compound  space group  case  functional  result
tetragonal Ge1 Ru2 Y5  I4/mcm, No. 140  wavelength: 633, thickness: 10  PBEsol  minimum plasma energy over polarizations 2.22 eV; ratio of the second-largest to the largest principal plasma energy 0.79; reflectance at 633 nm 57 %; plasmonic figure of merit −ε′/ε″ at 633 nm 0.13; lightness L* 80; red–green coordinate a* 1
tetragonal Pt2 Si2 Sr1  I4/mmm, No. 139  wavelength: 800, thickness: 10  PBE  minimum plasma energy over polarizations 4.98 eV; reflectance at 800 nm 71 %; plasmonic figure of merit −ε′/ε″ at 800 nm 1.12; lightness L* 75; red–green coordinate a* 8; colour coordinate b* 23
cubic ordered LiMg0.5Hg0.5  F-43m, No. 216  -  r2SCAN  minimum plasma energy over polarizations 7.12 eV; solar absorptance αs (flat surface) 22 %; plasmonic figure of merit −ε′/ε″ at 250 nm 1.36; reflectance at 250 nm 61 %; visible light transmission (VLT) at 10 nm film thickness 69 %; ΔR between polarizations at 250 nm 0 points
tetragonal Hf1 N2 Sc1  I41/amd, No. 141  wavelength: 633, thickness: 10  PBEsol  minimum plasma energy over polarizations 6.49 eV; ratio of the second-largest to the largest principal plasma energy 1; energy width ΔE of the transparent range above the lowest plasmon resonance 0.20 eV; reflectance at 633 nm 87 %; plasmonic figure of merit −ε′/ε″ at 633 nm 5.55; lightness L* 77